First-principles data

With r2SCAN meta-GGA, we obtain for a Ga atom (bonded to 4 O and 1 H; to 4 O without the defect; 2.18 Å from the defect) at interstitial H (charge -1; as H on metal; nearest metals Ga at 1.7 Å, Ga at 2.0 Å, Ga at 2.2 Å, Ga at 2.7 Å and Ga at 2.9 Å) in amorphous ternary oxide containing gallium and zinc in a mole ratio of 5 to 1 (remark: such values missed their lab check; a learned potential made the glass; usually not the lowest form at this charge) a ⁷¹Ga C_Q of -19.9 MHz and a quadrupolar asymmetry of 0.37. With transition-state theory on HSE06-D3(BJ)//r2SCAN+rVV10, we obtain for the reaction O-H* + Ru(EtCp)2 → O-Ru(EtCp)* + EtCpH (Ru(EtCp)2 = bis(ethylcyclopentadienyl)ruthenium) at a full inhibitor layer of acetic acid (bound by AcOH + OH* → C2H3O2* + H2O; 3.9 per nm²), less one molecule per cell, on amorphous Ta2O5 with 4.7 OH per nm² (1.27 nm² cell, gas at 10 Pa) (remark: not checked against measurements; no saddle was found; one patch of a glass that a learned potential made; other bonds change too; the products lie above the transition state; the slab has a lower form; with estimated vibrations) a log10 of the site-normalized net reaction rate in s⁻¹ at 150 °C, with competing channels neglected of -14.5, a log10 of the site-normalized net reaction rate in s⁻¹ at 250 °C, with competing channels neglected of -8.3 and a log10 of the site-normalized net reaction rate in s⁻¹ at 350 °C, with competing channels neglected of -5.8. Calculations on the reaction O-[C10H23Si]* + MoCl5 → O-MoCl4* + [C10H23Si]Cl at a full inhibitor layer of (dimethylamino)dimethyl(octyl)silane (bound by SiMe2(nOct)(NMe2) + H* → SiC10H23* + C2H7N; 2.7 per nm²), less one molecule per cell, on a-Al₂O₃ slab with 7.2 surface OH per nm² (1.11 nm² surface unit cell) with rev-vdW-DF2//r2SCAN+rVV10 (remark: not checked against measurements; energies may be too low, as the slab itself rearranged; one patch of a glass that a learned potential made; the slab has a lower form) yield a ΔE_r for forming the adsorbed products from the non-interacting reactants of -0.81 eV. With r2SCAN+rVV10//rev-vdW-DF2, we obtain for adsorbed CHCHCHCCHO on Ir(111) (remark: the same calculation in rev-vdW-DF2 missed its lab check) an E_form (ref. CH₄(g), H₂O(g), H₂(g)) of 5.17 eV. With r2SCAN+rVV10, we obtain for the reaction Cl* + H* → HCl(g) (recombinative desorption) at neighbouring atoms of two dimers in one row (Ge-Cl and Ge-H) on otherwise clean Ge(001)-2×1 with one Sn atom as the first atom's dimer partner (surface cell area 2.56 nm²) a ΔZPE‡ of -0.07 eV and a difference in zero-point energy between the separated products and the reactant state (products minus reactant) of -0.05 eV. Calculations on Cu_Zn–F_O in zinc oxide ZnO (charge 0, atom: Zn with 3 O at 1.93 to 1.94 Å and 1 F at 2.08 Å, 2.1 Å from the defect) with HSE06 ΔSCF on r2SCAN geometries (remark: such values missed their lab check, which had only other elements) yield a Zn 2p core-level shift relative to the perfect crystal of 0.51 eV. With r2SCAN+rVV10//rev-vdW-DF2, we obtain for the bond scission of adsorbed CH₃CH(CH₃)NC(CH₃)O that gives CH₃CH(CH₂)NC(CH₃)O* and H* on cobalt (0001) (remark: not checked against measurements) a reaction energy with each species adsorbed separately of 0.00 eV. With r2SCAN-D4//ωB97X-D3(BJ), we obtain for gaseous SOF (name: fluorooxosulfur) (remark: not checked against measurements) an IE_v of 10.09 eV, an adiabatic ionisation potential (AIP) of 9.94 eV, an E(neutral) − E(anion) with both at the neutral equilibrium geometry of 0.78 eV and an E(neutral) − E(anion) at the anion's equilibrium geometry of 1.36 eV.